Simulation summary

When the (010) face of InGaPSb in Cm (6.3 Å slab) is calculated with PBEsol+D3, the electron affinity χ is 4.58 eV.

We ran HSE06 hybrid DFT on Mg2SeTe in P3m1 and found that its V/N is 29.9 Å³ per atom.

We ran DFT (PBEsol) on MnCoFe6Pd2Ni2 in Pm (remark: doubtful) and found that its mean separation ⟨d⟩ between iron and its 12 closest neighbors is 2.543 Å.

We ran r2SCAN+rVV10 on neutral carbon at an interstitial site (Cᵢ) in Zr-Nb-Pt compound Zr₂NbPt₉ in P4/mmm (supercell size: 24 atoms) (remark: doubtful: the average over energy may be far from the value at the Fermi level itself, and can even change the other way) and found that its DOS within ~0.4 eV of EF is 0.415 states/eV per atom.

We ran MACE-MPA-0 (machine-learned potential) on barium oxide (Ba₅O₄) in I4/m and found that its V/N is 25.9 Å³ per atom.

We ran HSE06+D3(BJ) on silicon-site rhodium (RhSi) in CdI2-type silicon(IV) sulfide in P3̄m1 (1 in every 9 substituted) and found that its energy of substitution is 0.54 eV.

When CuAu5Sn4 in I4 is calculated with N12, the calculated Eg is 0.00 eV.

We ran r2SCAN+SOC on the (110) face of Sc-Hf-In compound Sc₂HfIn in P4/mmm (9.2 Å slab) and found that its E_vac − EF is 3.72 eV.

We ran HISS on manganese-site bismuth (BiMn) in indium manganese fluoride (InMnF₃) in P1̄ (1 in every 6 substituted) (remark: not the ground state; doubtful: the run may have ended in a false, metastable or unconverged electronic or spin state) and found that its calculated HOMO-LUMO gap is 0.435 eV and its cell spin magnetic moment is 26 Bohr magnetons.

We ran r2SCAN meta-GGA on the (100) face of zirconium titanium arsenide (ZrTiAs) in I4/mmm (7.5 Å slab) and found that its DOS within ~0.2 eV of EF is 0.975 states/eV per atom.

When a neutral Pd-on-Se antisite in Pd3Se2 in R32 (45-atom cell) is calculated with HSE06 hybrid DFT, the DOS within ~0.4 eV of EF is 0.379 states/eV per atom.

When nickel-site iron (FeNi) (4-fold site) in nickel molybdenum oxide (Ni₂Mo₃O₈) in P6₃mc (1 in every 4 substituted) is calculated with OFR2 (remark: doubtful: a label or description may not fit the structure that was computed), the energy of substitution is -0.88 eV.

We ran HSE06 hybrid DFT on Sr substituting for Rb in Rb2Cu2ZrS4 in P-1 (1 in 6) and found that its calculated widest band gap in the vicinity of the Fermi level is 0.741 eV and its calculated HOMO-LUMO gap is 0.000 eV.

We ran r2SCAN meta-GGA on the (110) face of La-Sc-Ag-Ga compound LaScAgGa in F4̄3m (12.6 Å slab) and found that its average nearest-neighbour interatomic distance is 2.958 Å, its film thickness (nucleus to nucleus) is 10.81 Å and its shortest interatomic distance d_min is 2.832 Å.

When a sheet of SnPtS₂Se₂ is calculated with r2SCAN+D3(BJ)-ATM (remark: doubtful), the electron affinity χ is 4.58 eV.

We ran HSE06 hybrid DFT on the (010) face of Sn₂Ge₃SeTe₄ in Imm2 (12.0 Å slab) and found that its ionization potential (IP) is 3.93 eV.

We ran r2SCAN meta-GGA on bismuth-site lead (PbBi) in La₄BiAsSe₂ in P2/m (16.7% Pb-doped) and found that its lattice constant a is 7.642 Å, its lattice parameter b is 4.445 Å, its unit-cell edge length c is 7.730 Å, its average distance from the impurity site to the 6 nearest atoms is 3.173 Å and its relative variation of the volume per atom is 0.045 %.

We ran r2SCAN+rVV10 on the Mg-Ru-Ni-Ga compound MgRuNiGa in F4̄3m and found that its DOS within ~0.2 eV of EF is 0.371 states/eV per atom and its ⟨vF⟩ is 6.015 10⁵ m/s.

When a sheet of Sc₂O₂ClBr in Pmm2 (1-layer slab) is calculated with DFT-LDA (remark: doubtful), the electron affinity χ is 4.43 eV.

When a neutral iron monovacancy (VFe) in manganese iron silicide (MnFeSi₂) in P4/mmm (supercell size: 32 atoms) is calculated with r2SCAN meta-GGA (remark: doubtful), the electron spin polarization in an energy window around EF is -40.18 % and the largest local spin magnetic moment μ_spin is 1.039 Bohr magnetons.

We ran r2SCAN meta-GGA on the (110) surface of Cd3HgSe4 in Pmc21 (11.3 Å film) and found that its calculated direct gap Eg,dir is 1.465 eV.

When the (110) face of Zr-Ti-Pd compound ZrTiPd in I4mm (11.2 Å slab) is calculated with MACE-MPA-0 (machine-learned potential), the surface energy per unit area is 1.57 J/m2.

We ran PET-MAD-S 1.6 (machine-learned potential) on the (001) face of sodium calcium tantalum oxide (Na₃Ca₂TaO₆) in Fddd (14.6 Å slab) and found that its surface energy per unit area is 1.13 J/m2.

We ran r2SCAN meta-GGA on indium-site zinc (ZnIn) in indium aluminum phosphide (InAlP₂) in I4̄2d (1 in every 8 substituted) and found that its energy of substitution is 1.07 eV.